Computed values

Si2GeSn in P3m1, -0.75% uniaxial strain along [1-100] by GGA-PBEsol => mean strain normal to the load axis 0.209 %
SrLaGaO4 in I4mm, +1% uniaxial strain along [110] by GGA-PBEsol => mean strain normal to the load axis -0.265 %
Fe5Co4Pt2Ni3 in P4mm, +3% uniaxial strain along [001] by GGA-PBE => mean strain normal to the load axis -1.267 %
Pt3TeSe5 in P31m, -3% uniaxial strain along [11-20] by rev-vdW-DF2 => mean strain normal to the load axis 1.350 %
KNbS3 in R3m, +1.5% uniaxial strain along [0001] by GGA-PBE => mean strain normal to the load axis -0.321 %
ScCuS2 in P3m1, -1.6% uniaxial strain along [0001] by GGA-PBEsol => mean strain normal to the load axis 0.444 %
InAlAs2 in P3m1, +1.2% uniaxial strain along [0001] by GGA-PBEsol => mean strain normal to the load axis -0.254 %
Zn2SeS in P3m1, +2% uniaxial strain along [11-20] by GGA-PBEsol => mean strain normal to the load axis -0.594 %
Sc2In3Al2N7 in R3m, +1% uniaxial strain along [0001] by r2SCAN meta-GGA => mean strain normal to the load axis -0.173 %
RbFeMo2O8 in P-3m1, +1.5% uniaxial strain along [1-100] by DFT-LDA => mean strain normal to the load axis -0.554 %
MnVC2 in P-6m2, -3% uniaxial strain along [0001] by GGA-PBEsol => mean strain normal to the load axis 0.876 %
In2PAs in I-42d, +0.5% uniaxial strain along [001] by GGA-PBE => mean strain normal to the load axis -0.175 %